Simulation summary

Within r2SCAN, antisite Zn on the Ga sublattice in InGaZnO4 (IGZO) (space group #10) (Ga/Zn row ordering, q = -1) is found to have a Zn Bader charge (one atom, 0.0 Å from the defect center) of 1.33 e, an O Bader charge averaged over 4 atoms located 2.0 Å from the center of the defect of -1.29 e, an O Bader charge (one atom, 2.3 Å from the defect center) of -1.31 e, a Ga Bader charge (one atom, 3.1 Å from the defect center) of 1.93 e, a Zn Bader charge averaged over 2 atoms located 3.2 Å from the center of the defect of 1.34 e and a Ga Bader charge averaged over 2 atoms located 3.3 Å from the center of the defect of 1.92 e.
Interstitial O in wurtzite zinc oxide (space group #186) (charge 0, atom: Zn with 4 O at 1.93 to 1.97 Å, 1.9 Å from the defect) was studied in r2SCAN, where its ground-state Bader charge of Zn equals 1.28 e and its Zn Bader charge variation ΔQ with respect to the perfect lattice equals 0.01 e.
an extra Zn atom in amorphous MgAl2O4 (charge 0, mean over cells' lowest sites) was studied in r2SCAN (remark: a learned potential made the glass), where its Bader charge of Zn equals 0.10 e and its N↑ − N↓ equals 0 μB.
Within r2SCAN, Zn_i migration in TiAlN2 (space group #141) (ordered alloy) is found to have a net Bader charge of the Zn atom in the transition state of 0.72 e, a m_Zn at the TS of 0.0 μB, a relaxation volume ΔV_rel at the transition state of 20.2 Å3, a nearest zinc-nitrogen distance at the transition state of 1.82 angstrom, a nearest zinc-aluminum distance at the transition state of 2.02 angstrom and a nearest zinc-titanium distance at the transition state of 2.20 angstrom.
Within r²SCAN on r²SCAN+rVV10 geometries, a Zn atom (in C2H5Zn; bonded to C, and to 3 O of the surface) of the adsorbed product of the step O-H* + ZnEt2 → O-ZnEt* + C2H6 on (0001)-oriented α-Al2O3 with its surface hydroxylated to 15.3 bridging OH per nm² (coverage 0.73 × 10¹⁴ cm⁻²) (remark: the product may have lower forms) is found to have a Bader charge on Zn in the ground state of 1.03 e, a Bader charge of Zn with the core hole (hole charge included) of 1.61 e and an increase in the adsorbate's Bader electron population with the core hole (an overestimate of the charge transfer) of 0.21.
Within r2SCAN, a single Zn interstitial in low-density amorphous SiO2 (net charge 0, mean of per-cell minimum-energy sites) (remark: the glass is a bond-switching model) is found to have a Bader charge of Zn of 0.07 e and a N↑ − N↓ of 0 μB.
Within r2SCAN, Zn migration by the vacancy mechanism in RuAl (space group Pm-3m) (on Ru's site, paired with a vacancy of Ru) is found to have a net Bader charge of the Zn atom in the transition state of -0.35 e, a m_Zn at the TS of 0.0 μB, a relaxation volume ΔV_rel at the transition state of 4.1 Å3, a nearest zinc-aluminum distance at the transition state of 2.68 angstrom and a nearest zinc-ruthenium distance at the transition state of 2.85 angstrom.
Within r2SCAN, Ru-site Zn at the energy barrier top for 1/3[1-100] shear on (0001) in Ru (ruthenium) (space group #194) is found to have a Q_Bader(Zn), site nearest the fault plane of 0.30 e, a nearest-neighbour distance of Zn at the site closest to the fault plane of 2.635 angstrom, a Q_Bader(Zn), far from the fault of 0.32 e, a shortest interatomic distance to Zn at a site far from the fault of 2.671 angstrom and a V_rel (far from the fault) of 0.2 Å3.